## Sr4MnTi3O12 in Im-3m
r²SCAN+U (on a learned potential's structures, which DFT didn't relax again where its forces were small, with any size correction from that potential's own relaxations) results
remark: here with no correction for the supercell's size
diffusion barrier of interstitial copper along the most favourable path: 1.62 eV